DFT results

Within PBE, NiPtFe2 (space group Pmmm) is found to have a magnetic moment per atom of 1.64 Bohr magnetons per atom. Within PBE, NiCoHfSi2 (space group I-4m2) is found to have a magnetic moment per atom of 0.13 Bohr magnetons per atom.